According to HSE, the (112̄0) surface plane of Ga₂In₂N₃As [P3m1] (3.5 Å film) has an ionization energy of 6.0 eV.

At the r²SCAN level, a Bi-on-Sn substitution (Bi_Sn) (site 2 of 4) in ordered Sn₀.₄Si₀.₁Ge₀.₅ [Cm] (1 in 12) shows a unit-cell parameter a of 14.15 angstrom, a lattice parameter b of 4.278 angstrom, a unit-cell parameter c of 10.46 angstrom, an average distance from the dopant site to its 4 nearest neighbors of 2.766 angstrom and a relative change in volume per atom of 1.513 %.